{"compound": "Ga6N5P", "space_group": "#156", "system": "+2% biaxial strain in the (0001) plane", "method": "PBEsol", "volume [Å³ per atom]": 13.0}